Calculations on a surface O atom (bonded to Hf, and to Co of the adsorbate; accepting an H bond from O; 0.1 Å below the adsorbate-free surface's top heavy atom) beside the adsorbed product of the step O-H* + CoCp2 → O-Co(C5H5)* + CpH on HfO2(-111) (monoclinic, hydroxylated, 2.3 terminal OH nm⁻² + 2.3 bridging OH nm⁻²) (coverage = 0.76/nm2) with r²SCAN+rVV10 (remark: the product may have lower forms) yield a bonded O–Hf distance of 1.95 Å, an interatomic distance of the O-Co bond (substrate to adsorbate) of 1.83 Å and a d(H···A) of the H-bond accepted from O of 1.76 Å.